At the PBEsol+DMFT level, CrCu2SiSe4 (Pmn2_1, no. 31) (biaxially strained by +3.6% in the (100) plane, cell otherwise fixed) shows a calculated Eg of 0.00 eV.
According to WC, intermetallic TiCu3Al8 (C222, no. 21) (under 12 GPa) has a calculated Eg of 0.00 eV.
According to M08-SO, AlIn5P5Sb (Pmm2, no. 25) has a calculated Eg of 2.48 eV.
According to HISS, TaV7 (I4/mmm) has a calculated Eg of 0.00 eV.